Calculated properties

Task: estimate the HSE06-D3(BJ)//r2SCAN+rVV10 result for the reaction SiHCl3(g) → SiHCl2* + Cl* (dissociative adsorption; the two halves go to the two atoms of one dimer) at whichever two nearby dimer atoms give the lowest path (bare Ge and bare Ge) on clean Si(001)-2x1 surface whose first and second atomic layers are Ge (cell cross-section 2.36 nm² parallel to the surface) (remark: not checked against measurements).
Answer: adsorption energy before reaction (negative if bound) -0.56 eV and reaction energy (from the separated reactants to the product) -1.86 eV

Q: What does optB88-vdW//rev-vdW-DF2 give for the dissociation of adsorbed CH3NHCHC into adsorbed CH2NHCHC and H on Ni(111) (remark: not checked against measurements)?
A: The reaction energy (each species adsorbed separately) is 0.19 eV.

Task: estimate the transition-state theory on rev-vdW-DF2 with r2SCAN+rVV10's prefactor result for Pd/Si(100)-p(2×2) (single adatom, clean surface with buckled dimers) (remark: the same calculation in r2SCAN+rVV10 missed its lab check on barriers).
Answer: rate per path of hopping in the second easiest direction (25 °C) 2000 s⁻¹, rate per path of hopping in the second easiest direction (100 °C) 130000 s⁻¹, rate per path of hopping in the second easiest direction (250 °C) 1.4e+07 s⁻¹ and rate per path of hopping in the second easiest direction (400 °C) 1.9e+08 s⁻¹

Task: estimate the BEEF-vdW on rev-vdW-DF2 geometries result for an ordered monolayer of the carboxylic acid C7HF5O2 (R-COOH → RCOO* + ½ H2, R = pentafluorophenyl) on bare Cu(111) (2.6 molecules per nm², 1 per cell) (remark: not checked against measurements).
Answer: reaction energy per molecule (from the uncoated surface and the gas, negative if favourable) -0.63 eV and work function of the uncoated surface 4.99 eV

Q: What does r2SCAN+rVV10//rev-vdW-DF2 give for the reaction NbCp(CO)3* → NbCp(CO)2* + CO* on Si-terminated NbSi2(10-12) (remark: the same calculation in rev-vdW-DF2 missed its lab check; the surface itself rearranges; the barrier may be too low, as DFT didn't follow the whole path; the barrier may be far too high, as the path may not begin at the reactant's lowest pose; an earlier saddle may be higher)?
A: The activation barrier from the adsorbed reactant is 0.46 eV.

Task: estimate the r2SCAN+rVV10 result for a T-phase (P42/nmc) HfO2 (110) film with 6 layers of metal ions and vacuum on both sides (hkl in the 3.6 × 3.6 × 5.2 Å cell setting, 1 NH3/26 Å² adsorbed on each face) (remark: not checked against measurements; the film left that phase as it relaxed, and what it became depends on the search).
Answer: change from the bulk in the spacing between cation layers 1 and 2 (counted from the surface, mean of both faces) 4.1 %, change from the bulk in the spacing between cation layers 2 and 3 (counted from the surface, mean of both faces) 4.4 % and change from the bulk in the spacing between cation layers 3 and 4 (counted from the surface, mean of both faces) 4.4 %

Task: estimate the r2SCAN+rVV10 result for a tetragonal PbTiO3(001) film (space group P4mm) between two short-circuited SrO-terminated SrRuO3(001) electrodes (17 cation planes thick, ending in TiO2, cubic perovskite SrRuO3 strained to fit the film, abrupt single-domain model, with Sn in place of all the outermost cations at its top interface, polarized away from the top interface, planes counted from the interface that the polarization points away from) (remark: not checked against measurements).
Answer: mean cation Bader charge in cation plane 7 2.31 e, mean cation Bader charge in cation plane 8 1.44 e, mean cation Bader charge in cation plane 9 2.31 e, mean cation Bader charge in cation plane 10 1.44 e, mean cation Bader charge in cation plane 11 2.31 e and mean cation Bader charge in cation plane 12 1.44 e

Q: What does r2SCAN-D4//PBE0-D3(BJ) give for the gas-phase reaction cyclo[C(CH3)CH2CH2CH2CH] → MeCpH + H2 (MeCpH: 1-methylcyclopentadiene) (remark: not checked against measurements)?
A: The reaction enthalpy at 298 K is 101.4 kJ/mol.